DFT results

formula & case & theory & Ga-F distance at the transition state (a bond that the reaction forms) [Å] & fluorine–hydrogen separation in the transition state for the bond that breaks [angstrom] & lower bound on the imaginary frequency of the transition state [cm-1] \\
\hline
pristine GaSb(110) & etch step *GaF + HF(g) → *GaF-F + H (on 1 Sb), where F is shared with Ga (HF splitting its H-F bond; once the site has reacted with 1 HF), simulation box with 1.58 nm² in-plane area & r2SCAN+rVV10 & 1.92 & 1.36 & 526 \\